Calculated properties

| Crystal | Space group | Theory | Calculated band gap [eV] |
|---|---|---|---|
| MnK2AsCl | No. 129 | HSE | 1.61 |
| TiB2O5 | No. 5 | r2SCAN+rVV10 | 2.81 |
| Cu2CsS2 | No. 44 | r2SCAN+rVV10 | 0.00 |
| Be2BC | No. 160 | r²SCAN | 0.00 |
| MnKSb | No. 129 | HSE | 1.74 |
| ZnNaP | No. 129 | HSE | 1.79 |
| CsBrCl4 | No. 12 | HSE | 3.51 |
| TlRbO2 | No. 166 | HSE | 2.03 |